DFT results

Ca2CoFeO5 [Pnma] / r2SCAN+U / crystallographic density D_x 4.13 g/cm³ / energy relative to competing phases 30 meV per atom
BaFe2O3 [Imm2] / r2SCAN+U / crystallographic density D_x 6.03 g/cm³
CsInSrTe3 [Cmcm] / DFT (PBE) / heat of formation -1.06 eV atom⁻¹
Fe4PrSi2 [Cmmm] / DFT (PBE) (remark: 4f moments left out) / largest atom-resolved magnetic moment 1.66 μ_B / magnetic polarization J 0.00 T / magnitude of the spin polarization at the Fermi level 0.0 % / energetic preference for ferromagnetism over the lowest-lying alternative ordering -14 meV per magnetic atom
Cl4F2Rb2U [C2/m] / r2SCAN+U / heat of formation -2.69 eV atom⁻¹
vanadyl molybdate [P4/nmm] / HSE06 hybrid DFT / theoretical minimum direct energy gap 3.31 eV / crystallographic density D_x 3.67 g/cm³ [observed: VMoO5 (P4/n): optical gap 0.9 eV (direct allowed plot, lower of two edges, photoacoustic spectroscopy)]
Co3Fe2Ge2Ni [Pn-3m] / r2SCAN meta-GGA / largest atom-resolved magnetic moment 3.10 μ_B / magnetic polarization J 1.40 T / magnitude of the spin polarization at the Fermi level 22 % / energetic preference for ferromagnetism over the lowest-lying alternative ordering 180 meV per magnetic atom
MgAl2 [Fd-3m] / r2SCAN meta-GGA / crystallographic density D_x 2.37 g/cm³ / E_coh 2.98 eV atom⁻¹ / DOS at the Fermi level 0.317 per eV per atom
GdAu [Cmcm] / r2SCAN meta-GGA / largest atom-resolved magnetic moment 7.14 μ_B / magnetic polarization J 0.00 T / magnitude of the spin polarization at the Fermi level 0.0 % / energetic preference for ferromagnetism over the lowest-lying alternative ordering -19 meV per magnetic atom
Nb2ClF7 [Cm] / r2SCAN+rVV10 / theoretical minimum direct energy gap 1.58 eV
Br3K7Mn2O6 [Cm] / r2SCAN meta-GGA / largest atom-resolved magnetic moment 2.40 μ_B / magnetic polarization J 0.00 T / energetic preference for ferromagnetism over the lowest-lying alternative ordering -166.8 meV per magnetic atom
Cl3Cs2I3Th [Pmn21] / HSE06 hybrid DFT / theoretical energy band gap 4.70 eV